Calculated properties

crystal; method; Zr-O distance in the transition state (breaking bond) [Å]; magnitude of the transition state's imaginary frequency (rigid slab) [cm-1]; net Bader charge on the adsorbate in the transition state [e]; zero-point correction to the forward barrier [eV]
the reaction Zr(CH3O)(MeCp)(CH3)* → Zr(MeCp)(CH3)* + CH3O* on Si-terminated ZrSi2(021) (axes c < a < b); rev-vdW-DF2; 2.81; 68; -0.16; -0.01